Computed values

When a vacancy of O next to a vacancy of O in alpha-Al2O3 [R-3c] (charge 0, atom: Al with 4 O at 1.87 to 2.06 Å, 1.7 Å from the defect) is calculated with HSE06 ΔSCF on r2SCAN geometries (remark: such values missed their lab check, which had only other elements), the core-level Al 2p binding-energy shift (relative to the perfect crystal) is -0.83 eV.